Simulation summary

Q: What does HSE06 ΔSCF on r2SCAN geometries give for a Ga atom (neighbours O at 1.85, 1.85 and 1.88 Å; H at 1.64 Å; nearest metal Ga at 3.03 Å; 1.64 Å from the defect) at an O vacancy holding two H (charge +2; as one H on metal and a hydroxyl; the missing O was bonded to 1 In, 1 Ga and 1 Zn; nearest metals Ga at 1.8 Å, In at 2.1 Å, Zn at 2.6 Å, Ga at 3.1 Å and Zn at 3.8 Å) in low-density non-crystalline InGaZnO4 (mass density 4.75 g/cm³) (remark: not checked against measurements; a learned potential made the glass; without the cell's charged background, about 0.2 eV higher per unit of positive charge)?
A: The EB(Ga 2p) − ⟨EB(Ga 2p, defect-free film)⟩ is 1.01 eV.

Task: estimate the HSE06 ΔSCF result for a Ga atom (bonded to 4 O at 1.81 to 1.93 Å; 3.2 Å from the defect's centre; 3.6 Å into the amorphous InGaZnO4 from the interface) at an O vacancy (charge +2; 1.3 Å into the amorphous InGaZnO4 from the interface) in a stack of amorphous SiO2/amorphous InGaZnO4 heterostructure (remark: atoms' shifts narrowly missed their lab check; one small model of the interface; includes a wider rearrangement of the stack; atoms move off their sites).
Answer: Ga 2p CLS vs. mean BE inside defect-free a-InGaZnO4 0.42 eV

Q: What does HSE06 ΔSCF on r2SCAN geometries give for a Ga atom (neighbours O at 1.89, 1.89, 1.93 and 1.97 Å; H at 1.65 Å; nearest metal Ga at 3.00 Å; 1.65 Å from the defect) at interstitial H (charge -1; as H on metal; nearest metals Ga at 1.7 Å, Ga at 2.2 Å, In at 2.3 Å, In at 2.9 Å and Ga at 3.1 Å) in amorphous indium gallium oxide with an atomic In:Ga ratio of 1:1 (remark: not checked against measurements; a learned potential made the glass; usually not the lowest form at this charge; includes a lasting rearrangement of the glass; without the cell's charged background, about 0.2 eV higher per unit of positive charge)?
A: The EB(Ga 2p) − ⟨EB(Ga 2p, defect-free film)⟩ is -0.66 eV.

Q: What does r2SCAN ΔSCF on HSE06 geometries give for a Ga atom (bonded to 1 H at 1.75 Å and 3 O at 1.79 to 1.83 Å; bonded to the added H; 0.5 Å into the β-Ga2O3 from the interface) at an O vacancy with added H (charge +1; 1.0 Å into the β-Ga2O3 from the interface) in a stack of Al2O3 (amorphous) on Ga2O3(-201) (β phase) (remark: atoms' shifts narrowly missed their lab check; one small model of the interface; the glass has partly ordered)?
A: The ΔEB(Ga 2p) relative to the same atom in the defect-free system is 0.80 eV.

Q: What does HSE06 ΔSCF on r2SCAN geometries give for a Ga atom (neighbours O at 1.86, 1.93, 1.96 and 2.06 Å; H at 1.76 and 2.15 Å; nearest metal Zn at 2.86 Å; 1.76 Å from the defect) at an O vacancy holding two H (charge 0; as two H on metals; the missing O was bonded to 2 In and 1 Ga; nearest metals In at 1.8 Å, Ga at 1.8 Å, In at 2.3 Å, Ga at 3.1 Å and Ga at 3.2 Å) in amorphous In-Ga-Zn oxide (In:Ga:Zn = 1:3:2) (remark: not checked against measurements; a learned potential made the glass)?
A: The EB(Ga 2p) − ⟨EB(Ga 2p, defect-free film)⟩ is 0.50 eV.

Task: estimate the LAK ΔSCF on r2SCAN geometries result for a Ga atom (with a share of the trapped electrons; neighbours O at 1.86, 1.87 and 1.96 Å; nearest metal Zn at 2.47 Å; 4.33 Å from the defect) at an O vacancy holding one H (charge -1; as H on metal; the missing O was bonded to 2 In and 2 Zn; nearest metals Zn at 2.0 Å, In at 2.1 Å, In at 2.3 Å, Zn at 2.4 Å and Ga at 2.7 Å) in a-InGaZnO (In:Ga:Zn = 2:1:2) (remark: not checked against measurements; a learned potential made the glass; it may ionize in a larger cell; metals trap two of the electrons, and in HSE06 such forms are almost never as stable as charge +1; without the cell's charged background, about 0.2 eV higher per unit of positive charge).
Answer: EB(Ga 2p) − ⟨EB(Ga 2p, defect-free film)⟩ -0.62 eV

Q: What does PBEsol ΔSCF on r2SCAN geometries give for a H–H defect pair (H_i–H_i) in wurtzite gallium nitride (charge 0, atom: Ga with 4 N at 1.93 to 1.99 Å, 1.9 Å from the defect) (remark: such values missed their lab check, which had only other elements)?
A: The ΔEB(Ga 2p) relative to the perfect crystal is 0.06 eV.

Task: estimate the HSE06 ΔSCF on r2SCAN geometries result for a Ga atom (with a share of the trapped electrons; neighbours O at 1.86, 1.93 and 1.97 Å; nearest metal In at 2.76 Å; 3.13 Å from the defect) at interstitial H (charge -1; as a hydroxyl; nearest metals Zn at 2.5 Å, Ga at 2.8 Å, In at 2.8 Å, In at 3.0 Å and In at 3.0 Å) in a-InGaZnO (In:Ga:Zn = 2:1:1) (remark: not checked against measurements; a learned potential made the glass; it may ionize in a larger cell; metals trap two of the electrons, and in HSE06 such forms are almost never as stable as charge +1; without the cell's charged background, about 0.2 eV higher per unit of positive charge).
Answer: EB(Ga 2p) − ⟨EB(Ga 2p, defect-free film)⟩ -0.52 eV